Calculated properties

CsHfO3Rb [Pnma, no. 62] by r2SCAN+rVV10 -> magnetic moment 0.00 μB per atom
InNb$_6$S$_8$ (indium niobium sulfide) [P-6] by r²SCAN -> magnetic moment 0.00 μB per atom
Ti$_2$V$_3$O$_{10}$ (titanium vanadium oxide) [Pmn2$_1$] by HSEsol (remark: the magnetic order is undecided) -> magnetic moment 0.20 μB per atom
In$_6$SnS$_8$ (indium tin sulfide) [Fm-3m] by r2SCAN+rVV10 -> magnetic moment 0.00 μB per atom